r²SCAN run on amorphous In-Ga-Zn oxide (In:Ga:Zn = 5:1:6), In atom (bonded to 4 O; 3.43 Å from the defect) at an O vacancy with one H 3.7 Å away (charge -1; as H on metal; the missing O was bonded to 2 In and 2 Zn; the metals nearest to the vacant site are Zn at 1.8 Å, In at 2.0 Å, Zn at 2.3 Å, In at 2.7 Å and In at 3.4 Å) (remark: such values missed their lab check, which had only other elements; a learned potential made the glass; it may ionize in a larger cell; metals trap two of the electrons, and in HSE06 such forms are almost never as stable as charge +1; the sign means little, as η is near 1) finished: quadrupole coupling C_Q of ¹¹⁵In = -226 MHz, field-gradient asymmetry η = 0.90
ωB97M-V/SMD//B3LYP-D4 run on aqueous cleavage of the Sn-O bond of Sn(OH)3-OZn(OH)(H2O)2 (a cluster model of an oxide of In, Ga, Zn or Sn, such as IGZO or ITO) by acid hydrolysis with H3O⁺, 3 extra explicit H2O, [etchant] = 1 M, hydrolysis pathway (remark: this method missed its lab check; the metal has fewer neighbors than in many solids, so may react far more easily than its film; the metal may hold too few waters; ωB97M-V's barriers on metals are below measured ones; forms with a further bridge, which can be much lower, were left out) finished: Gibbs energy barrier at 25 °C (largest rise from the reactants or any minimum reached first) = 53.3 kJ/mol, log10 of the Eyring rate per bond in s⁻¹ (25 °C, 1 mol/L of etchant) = 3.5
rev-vdW-DF2 run on the reaction AlH(CH3)2* → AlH(CH3)* + CH3* on Al/Sc-terminated Al3Sc(111) precovered with 8.6 Br per nm², 1.16 nm² cell (remark: this method missed its lab check on clean surfaces' barriers; no saddle, and the path may rise further) finished: energy of the proposed path's top above the adsorbed reactant = 1.76 eV, energy of the proposed path's top relative to the gas-phase reactant = 0.96 eV
rev-vdW-DF2 run on cleavage of Si2Cl6* to 2 SiCl3* on Si-terminated NbSi2(10-12) at 6.5 CH3 nm⁻² precoverage, A = 1.53 nm² (remark: the surface itself rearranges; the layer rearranges into a higher form than its reference, and a lower one may exist; may include a further rebuilding of the surface; further bonds break past the saddle) finished: Si-Si distance in the transition state (breaking bond) = 3.36 Å, magnitude of the transition state's imaginary frequency (rigid slab) = 52 cm-1, net Bader charge on the adsorbate in the transition state = -1.16 e, zero-point correction to the forward barrier = -0.06 eV
r²SCAN+rVV10 run on H-covered diamond (110) surface, neutral S atom on C's site, surface supercell of 1.07 nm² (remark: this method missed its lab check; a carrier lies partly on the slab's underside; its electronic state is in doubt; the dopant has lost some of that site's bonds; the reference's carrier lies at the surface, so it depends on that one's depth) finished: segregation energy from the fifth atomic layer to the second atomic layer (negative if favourable) = -2.31 eV
G₀W₀@r²SCAN + r²SCAN relaxation energies run on ceria (CeO2), cerium-site copper (remark: less sure for a partly filled d or f shell; r2SCAN misplaces the host's 4f levels; a lower state may be missing; the host's gap may be too narrow; a doubtful quasiparticle; not converged with the cell's size; not checked against measurements) finished: transition level above valence band (-2/-3) = 3.14 eV
LDA run on rock salt GaN with Li on 16.7% of the cation sites and Ta on 16.7% of the cation sites, stress-free, one quasi-random Ga32Li8Ta8N48 cell (remark: the same calculation in r2SCAN+rVV10 missed its lab check) finished: energy relative to the wurtzite phase = 234.6 meV per formula unit
PBEsol on HSE06 geometries run on silicon-I, interstitial iron paired with gold at a substitutional site, charge +1, spin 1, about Cs symmetry, nucleus: Si with 3 Si at 2.34 to 2.35 Å, 1 Au at 2.48 Å and 1 Fe at 2.85 Å, 2.85 Å from the atom with the most spin (remark: another electronic state than HSE06's; may be spin-contaminated) finished: net spin on the atom (in its Voronoi cell) = -0.089 electrons
r²SCAN run on monoclinic ZrO2 (space group P21/c), C on O's site next to Ge on Zr's site, charge +4, at a 3-fold site of O, C1 symmetry, local vibrational mode: the highest of 3, mainly a stretch of O-C (remark: its lab check passed, but had no case like this) finished: harmonic wavenumber = 1524 cm-1, harmonic wavenumber (¹³C in place of ¹²C at the defect's C) = 1486 cm-1, harmonic wavenumber (¹⁸O in place of ¹⁶O at an O 1.26 Å from the defect's C) = 1496 cm-1
transition-state theory on HSE06-D3(BJ)//r²SCAN+rVV10 run on clean InN(10-10), reaction C3H8(g) → CH(CH3)2* + H* (dissociative adsorption; CH(CH3)2 goes to the In atom and H to the N atom) at two top atoms that face each other across a trough (bare In and bare N), 1.61 nm² cell (remark: r2SCAN+rVV10 missed its lab check on barriers) finished: log10 of the rate of crossing the barrier in s⁻¹ (from the gas at 1 Torr, per free site, 400 °C) = -0.3, log10 of the rate of crossing the barrier in s⁻¹ (from the gas at 1 Torr, per free site, 550 °C) = 0.1, log10 of the rate of crossing the barrier in s⁻¹ (from the gas at 1 Torr, per free site, 700 °C) = 0.4, log10 of the rate constant of crossing the barrier in s⁻¹ (from the adsorbed state, 400 °C) = 6.8, log10 of the rate constant of crossing the barrier in s⁻¹ (from the adsorbed state, 550 °C) = 7.8, log10 of the rate constant of crossing the barrier in s⁻¹ (from the adsorbed state, 700 °C) = 8.4
DD-PBE0 on r²SCAN geometries run on an extra Pt atom in amorphous Si2N2O, Fermi level at mid-gap (remark: not checked against measurements; a learned potential made the glass; the guest binds to a flaw of the glass in some cells) finished: most stable charge state = 0.00 e
r²SCAN run on rutile (titanium dioxide), titanium monovacancy, μ_tot(q = -2) = 0 μB, μ_tot(q = -3) = 1 μB, q = -3 in a metastable atomic configuration (remark: one charge is never the lowest (negative U); one charge would lose its carrier to a band; depends on the cell's size; this method missed its lab check) finished: transition level above valence band (-2/-3) = 2.29 eV, transition level below conduction band (-2/-3) = -0.08 eV
rev-vdW-DF2 run on reaction Ru(tmm)(CO)3* → Ru(CH2C(CH)CH2)(CO)3* + H* on Al-terminated RuAl(100) precovered with 3.1 CH3CH(CH2)CH3 per nm², 1.61 nm² cell, tmm: trimethylenemethane finished: C-H distance in the transition state (breaking bond) = 1.72 Å, magnitude of the transition state's imaginary frequency (rigid slab) = 829 cm-1, net Bader charge on the adsorbate in the transition state = -2.55 e, zero-point correction to the forward barrier = -0.16 eV
rev-vdW-DF2//r²SCAN+rVV10 run on β2 phase of the otherwise clean GaAs(001)-(2×4) surface, reaction PH3(g) + Cl* → PH2* + HCl(g) (exchange with a surface group; the molecule's H atom bonds to the surface group's Cl atom, and the rest of the molecule stays on the surface) at a surface Ga atom at the trench's edge, adjacent As-H group, surface supercell of 2.55 nm² (remark: not checked against measurements) finished: adsorption energy before reaction (negative if bound) = -0.77 eV, reaction energy (from the separated reactants to the separated products) = 1.19 eV, reaction energy (from the separated reactants to the separated products, at the best site found) = 0.62 eV, reaction energy (from the separated reactants to the adsorbed products, before desorption) = 0.74 eV, desorption energy of the gaseous product = 0.45 eV
PBEsol ΔSCF on r²SCAN+rVV10 geometries run on ZnO(0001) (wurtzite, hydroxylated, 5.6 bridging OH/nm²), C atom (bonded to 3 H and N; one of 4 alike) of intact adsorbed SiMe2(NMe2)2, θ = 0.92 nm⁻² (remark: its lab check passed, but had no case like this; the slab has an unscreened polarization field; the slab's own field lowers the top's lines by roughly 0.2 eV against the substrate's; a bond of the surface opens) finished: core-level C 1s binding energy (from the vacuum level of the adsorbate-free surface, calibrated to one measured line) = 288.91 eV
LAK on r²SCAN geometries run on amorphous Ga2O3 (a-Ga2O3), O atom (bonded to 3 Ga; 3.88 Å from the defect) at an O vacancy (charge +2; the missing O was bonded to 3 Ga; nearest metals Ga at 1.8 Å, Ga at 2.1 Å, Ga at 2.4 Å, Ga at 2.8 Å and Ga at 3.3 Å) (remark: such values missed their lab check; a learned potential made the glass; the structure isn't a minimum in HSE06; includes a lasting rearrangement of the glass) finished: quadrupole coupling C_Q of ¹⁷O = 4.74 MHz
RPBE run on Sb_2 cluster on clean Si-Co-Si-trilayer-terminated CoSi2(111), no reaction with the surface (remark: the same calculation in r2SCAN+rVV10 missed its lab check) finished: energy of the heaped or upright form less the flat-lying form = 2.33 eV
PBE0-D3(BJ)/SMD//B3LYP-D4 run on reaction Ge(GeH3)(OH)2-GeH3 + HF2⁻ (Ge-Ge cleavage, aqueous, Ge cluster model), 1 M etchant, 6 more waters treated explicitly, associative channel (remark: this method missed its lab check) finished: Gibbs energy of the reactant complex relative to the separated reactants (25 °C) = 11.1 kJ/mol, Gibbs energy of the first transition state relative to the separated reactants (Ge-F forms and 2 H transfers, 25 °C) = 60.1 kJ/mol, Gibbs energy of the first intermediate relative to the separated reactants (adduct, 25 °C) = 41.7 kJ/mol, Gibbs energy of the second transition state relative to the separated reactants (Ge-Ge breaks, 25 °C) = 117.2 kJ/mol, Gibbs energy of the second intermediate relative to the separated reactants (with the bond broken and a new group on the center, 25 °C) = 107.4 kJ/mol, Gibbs energy of the product complex relative to the separated reactants (25 °C) = 21.7 kJ/mol
ωB97X-D3(BJ) run on gaseous MgCpPh⁻, doublet, anion of: (cyclopentadienyl)(phenyl)magnesium finished: shortest Mg-C distance (center to ligand) = 2.168 Å, longest Mg-C distance (center to ligand) = 2.476 Å, C-Mg-Cp angle = 124 degrees
harmonic transition-state theory on rev-vdW-DF2 run on dissociation of adsorbed MoOI4 into MoOI3* and I* on Si-terminated Mo5Si3(110) (remark: this method missed its lab check on barriers) finished: log10 of the forward rate constant in s⁻¹ (200 °C) = 11.9, log10 of the forward rate constant in s⁻¹ (300 °C) = 12.0, log10 of the forward rate constant in s⁻¹ (400 °C) = 12.1, log10 of the backward rate constant in s⁻¹ (300 °C, per site at unit coverages) = 0.7, log10 of the reaction probability per collision from the gas (300 °C) = 0.0
HSE06 ΔSCF on r²SCAN+rVV10 geometries run on fluorinated m-HfO2(-111) slab with 18.3 F atoms per nm² of surface, Si atom (bonded to 3 H and N; Si-N 1.75 Å; one of 2 alike) of intact adsorbed trisilylamine, θ = 0.76 nm⁻² (remark: its lab check passed, but had no case like this; the surface is metastable, as it has a lower form; a bond of the surface opens) finished: core-level Si 2p3/2 binding energy (from the vacuum level of the adsorbate-free surface, calibrated to one measured line) = 106.74 eV
one-shot HSE06 on r²SCAN+rVV10 orbitals and geometries run on a free-standing (211) film of 5 cation layers cut from antipolar orthorhombic (Pbca) Hf0.5Zr0.5O2, indexed on a 10.0 × 5.2 × 5.1 Å cell, Hf and Zr in alternate planes, at -1.5% biaxial strain, bare (remark: not checked against measurements) finished: surface energy (mean of both faces, relative to the equally strained crystal) = 1.10 J/m², energy relative to the bulk monoclinic (P21/c) phase without strain = 376.9 meV per cation, energy of the equally strained crystal that it was cut from relative to the bulk monoclinic (P21/c) phase without strain = 75.3 meV per cation
GGA-PBEsol run on Ni at the Σ13 (431)[-111] symmetric tilt grain boundary in bcc Mo, one solute atom per 1.01 nm² (remark: only its sign in r2SCAN was checked against measurements) finished: Rice-Wang change in the work of separation per solute atom (negative if embrittling) (solute at its most stable site on either fracture surface) = -0.20 eV
transition-state theory with Eckart tunneling on ωB97M-V//ωB97X-D3(BJ) run on the gas-phase protolysis YCp3 + N2H4 → Y(NH2NH)Cp2 + CpH (remark: this method missed its lab check on rates) finished: log10 of the rate constant in cm³ molecule⁻¹ s⁻¹ (100 °C, high-pressure limit) = -21.7, log10 of the rate constant in cm³ molecule⁻¹ s⁻¹ (200 °C, high-pressure limit) = -20.1, log10 of the rate constant in cm³ molecule⁻¹ s⁻¹ (300 °C, high-pressure limit) = -19.0, log10 of the rate constant in cm³ molecule⁻¹ s⁻¹ (400 °C, high-pressure limit) = -18.2
binary-encounter-Bethe (BEB) theory on G0W0 levels//ωB97X-D3(BJ) run on gaseous CF2Br2, name: dibromodifluoromethane (remark: not checked against measurements) finished: electron energy at the peak of the ionization cross section = 78 eV
r²SCAN+rVV10 run on antipolar orthorhombic (Pbca) HfO2 with N on 1.56% of the anion sites and F on 1.56% of the anion sites, variable-cell relaxation to zero stress, Hf32O62NF supercell finished: effective coordination number of Hf = 6.8, mean bond length of Hf = 2.135 Å, effective coordination number of O = 3.5, mean bond length of O = 2.132 Å, effective coordination number of N = 4.0, mean bond length of N = 2.101 Å
harmonic transition-state theory on rev-vdW-DF2 run on adsorbed-state conversion of Hf(NH3)F4 into Hf(NH2)(HF)F3 on (100)-oriented HfN with hafnium/nitrogen surface termination (remark: this method missed its lab check on barriers) finished: log10 of the forward rate constant in s⁻¹ (200 °C) = -3.1, log10 of the forward rate constant in s⁻¹ (300 °C) = -0.4, log10 of the forward rate constant in s⁻¹ (400 °C) = 1.5, log10 of the backward rate constant in s⁻¹ (300 °C) = 12.1
r²SCAN run on amorphous In-Ga-Zn oxide (In:Ga:Zn = 5:1:3), O atom (bonded to 2 In and 2 Zn; 2.43 Å from the defect) at interstitial H (charge +1; as a hydroxyl; nearest metals Zn at 2.4 Å, Ga at 2.4 Å, In at 2.4 Å, In at 2.5 Å and Zn at 2.6 Å) (remark: not checked against measurements; a learned potential made the glass; without the cell's charged background, about 0.2 eV higher per unit of positive charge; with the core hole its sign may differ) finished: initial-state O 1s binding-energy shift (relative to its element's mean in the defect-free film) = 0.00 eV, initial-state O 1s binding-energy shift (relative to the same atom without the defect) = 0.12 eV
DD-RSH-CAM run on ferroelectric LiTaO3 (space group R3c), interstitial Pd (remark: a further charge may be stable; a lower state may be missing; the guest may have taken a host atom's site; this method missed its lab check) finished: highest stable charge = 4 e, lowest stable charge = 0.00 e
G0W0@ωB97X-D3(BJ)//ωB97X-D3(BJ) run on gaseous IrO2F, name: fluorodioxoiridium (remark: not checked against measurements) finished: binding energy of occupied level 13 (counted from the highest, with levels of like energy grouped) = 36.5 eV
DD-PBE0 on HSE06 geometries run on sapphire (alumina), interstitial platinum, charge +1, spin 1/2, about C1 symmetry, nucleus: O with 4 Al at 1.91 to 2.06 Å and 1 Pt at 2.23 Å, 2.23 Å from the atom with the most spin finished: isotropic ¹⁷O hyperfine coupling a = -66.3 MHz, axial ¹⁷O hyperfine coupling b (A∥ = a + 2b) = -13.9 MHz, quadrupole coupling eQVzz/h of ¹⁷O = 2.34 MHz, net spin on the atom (in its Voronoi cell) = 0.083 electrons
rev-vdW-DF2 run on transition state for diffusion of Cl into the Ni-terminated δ-Ni2Si(100) surface, axes b < a < c, 1.9 Cl atoms/nm², between its most stable site on the surface and that 2.15 to 4.3 Å deep (remark: a whole plane shifted sideways, so it may depend on the slab's size; the saddle leads to a state with a displaced host atom) finished: height of Cl above the clean surface's top atoms = -4.37 Å, distance from Cl to the nearest Ni = 2.12 Å, distance from Cl to the nearest Si = 2.15 Å, Bader charge of Cl = -0.79 e